First-principles data

N-precovered Ru(0001) (3.9 N per nm²) with adsorbed Ru(CO)2, 1.02 nm² cell by r2SCAN+rVV10//rev-vdW-DF2 (remark: the same calculation in rev-vdW-DF2 missed its lab check on clean surfaces; the search may have missed a lower arrangement of the layer) → ΔE_form (ref. Ru(s), CH4(g), H2O(g), H2(g)) 3.71 eV, weakening of adsorption relative to the clean surface (positive if weaker) 0.68 eV